DFT results

Ti2TaZn2 (I4/mmm) by DFT-r2SCAN -> Zn–Zn nearest-neighbor distance 2.62 Å, shortest Ti–Zn distance 2.79 Å, Ta–Ta nearest-neighbor distance 2.81 Å
As2 Mg2 Mn1 Rh1 (Ibam) by DFT-r2SCAN -> shortest Mn–As distance 2.53 Å, shortest Rh–As distance 2.64 Å, shortest Mg–As distance 2.67 Å
C₇H₁₅B₁₀CoS₂ (P1̄) by r²SCAN+rVV10 -> shortest C–H distance 1.08 Å, shortest B–H distance 1.18 Å, C–C nearest-neighbor distance 1.43 Å, shortest C–S distance 1.78 Å, shortest Co–C distance 2.02 Å, shortest Co–S distance 2.16 Å
ammonium azide (Pmna) by r²SCAN+rVV10 -> shortest N–H distance 1.03 Å, N–N nearest-neighbor distance 1.17 Å
Ir2 Mg1 Si1 Sr1 (P4/nmm) by DFT-r2SCAN -> shortest Ir–Si distance 2.39 Å, shortest Mg–Ir distance 2.72 Å, shortest Sr–Ir distance 3.13 Å
Al1 Ba2 S5 Sn1 (Cmc2₁) by r²SCAN+rVV10 -> shortest Al–S distance 2.21 Å, shortest Sn–S distance 2.50 Å, shortest Ba–S distance 3.10 Å
C1 N3 O2 Ti6 (C2/m) by DFT-r2SCAN -> shortest Ti–N distance 2.05 Å, shortest Ti–C distance 2.10 Å, shortest Ti–O distance 2.21 Å
ScPd3Ge2 (C2/m) by DFT-r2SCAN -> shortest Pd–Ge distance 2.40 Å, shortest Sc–Pd distance 2.89 Å, shortest Sc–Ge distance 2.93 Å
CaCu3Ni4O12 (Im-3) by r²SCAN+U -> shortest Cu–O distance 1.84 Å, shortest Ni–O distance 1.92 Å, shortest Ca–O distance 2.55 Å
NaCu2MnBr6 (C2/c) by r²SCAN+U+rVV10 -> shortest Cu–Br distance 2.38 Å, shortest Mn–Br distance 2.60 Å, shortest Na–Br distance 2.86 Å
KOsOF4 (C2/m) by DFT-r2SCAN -> shortest Os–O distance 1.86 Å, shortest Os–F distance 1.92 Å, shortest K–F distance 2.73 Å
Ca1 Cl6 Ti1 Tl1 (C2/c) by r²SCAN+U+rVV10 -> shortest Ti–Cl distance 2.43 Å, shortest Ca–Cl distance 2.71 Å, shortest Tl–Cl distance 3.14 Å